Simulation summary

La₃OTi (Pm3̄m) by PBEsol -> largest atomic moment 1.12 μB, magnetisation 0.00 T, size of the spin polarisation at Fermi level 0.00 %, lead of parallel spins over the best other order -17 meV per magnetic atom
Ni8Ru (I4/mmm) by LDA -> largest atomic moment 0.72 μB, magnetisation 0.57 T, size of the spin polarisation at Fermi level 28 %, lead of parallel spins over the best other order 11 meV per magnetic atom
GaIrO₆Sr₂ (C2/m) by r2SCAN (remark: the magnetic order is undecided) -> largest atomic moment 0.76 μB, magnetisation 0.00 T, size of the spin polarisation at Fermi level 0.00 %, lead of parallel spins over the best other order -1 meV per magnetic atom
Mo6FeNi3N2 (P21) by r2SCAN -> largest atomic moment 2.81 μB, magnetisation 0.21 T, size of the spin polarisation at Fermi level 8 %, lead of parallel spins over the best other order 4 meV per magnetic atom